DFT results

formula, system, method, remark, result
the gas-phase dissociative ionization e⁻ + Si(CH2Ph)Cl3 → Si(CH2Ph)Cl2 + Cl⁺ + 2 e⁻, -, ωB97M-V//ωB97X-D3(BJ), not checked against measurements, thermochemical onset at 0 K 17.85 eV
substitutional C on the Si site at the coherent C54 TiSi2(001)/O-terminated α-quartz SiO2(0001) interface, "substituting for Si 1.1 Å from the interface plane, one solute atom per 0.59 nm², matched at 1:1 surface cells, rotated by 0.1°, SiO2 strained by -2.9% and -3.4%, with a the shortest axis and c the longest", DFT-r2SCAN, "not checked against measurements; an idealized interface, with no sites tried inside the SiO2; the solute relaxes over 1 Å off that site", segregation energy relative to a substitutional site in bulk TiSi2 (negative = favorable segregation) -1.46 eV